DFT results

Formula	Symmetry	System	Theory	Remark	Surface energy γ [J m⁻²]
Ba3MgTe2S3	#193	(21-30) surface plane	r2SCAN+rVV10	-	0.46
Hf2BeAs2	#194	(10-11) surface plane	DFT-r2SCAN	perhaps lowered by a distortion	0.81
MoRuGe	F-43m	(111) surface	DFT-r2SCAN	-	2.21
ZnGaO(BO3)	Pnma	(210) surface	DFT-r2SCAN	-	0.74